{"compound": "BaAl2", "space_group": "Imma", "method": "r²SCAN", "heat of formation [eV atom⁻¹]": -0.29}
{"compound": "cesium tetraiodogallate", "space_group": "F-43m", "method": "r²SCAN+rVV10", "heat of formation [eV atom⁻¹]": -0.91}
{"compound": "Ba3Cl4Se", "space_group": "I4/mcm", "method": "GGA-PBE", "heat of formation [eV atom⁻¹]": -2.38}
{"compound": "CsAu2P", "space_group": "P4/nmm", "method": "r²SCAN+rVV10", "heat of formation [eV atom⁻¹]": -0.43}
{"compound": "Mg2Ir2Ge", "space_group": "C2/c", "method": "r²SCAN", "heat of formation [eV atom⁻¹]": -0.47}
{"compound": "AsV6", "space_group": "Cmmm", "method": "GGA-PBEsol", "heat of formation [eV atom⁻¹]": -0.15}
{"compound": "As2Ge9Te9", "space_group": "Cm", "method": "r²SCAN+rVV10", "heat of formation [eV atom⁻¹]": -0.02}
{"compound": "K2LiCrBr6", "space_group": "P-3m1", "method": "r²SCAN+rVV10", "heat of formation [eV atom⁻¹]": -1.57}
{"compound": "Na2O2Zn", "space_group": "C2/c", "method": "r²SCAN+U", "heat of formation [eV atom⁻¹]": -1.59, "experiment": "Na2O2Zn (phase not stated): formation enthalpy -188 kcal/mol (298 K)"}
{"compound": "IrMoTi6", "space_group": "Pmmn", "method": "r²SCAN", "heat of formation [eV atom⁻¹]": -0.36}
{"compound": "ordered SiSe0.5S1.5", "space_group": "P21", "method": "r²SCANh", "heat of formation [eV atom⁻¹]": -0.72}
{"compound": "AuGaO2", "space_group": "P63/mmc", "method": "r²SCAN", "heat of formation [eV atom⁻¹]": -1.33}
{"compound": "AgAlC6Cs2", "space_group": "Cm", "method": "r²SCAN", "heat of formation [eV atom⁻¹]": 0.32}
{"compound": "(NHS4Cl2)(Cl2)", "space_group": "P1", "method": "r²SCAN+D4", "heat of formation [eV atom⁻¹]": -0.07}
{"compound": "ordered Ga2Se2.5S0.5", "space_group": "P1", "method": "r²SCAN", "heat of formation [eV atom⁻¹]": -0.72}
{"compound": "double perovskite Ba2MoNiO6", "method": "r²SCAN", "heat of formation [eV atom⁻¹]": -2.52}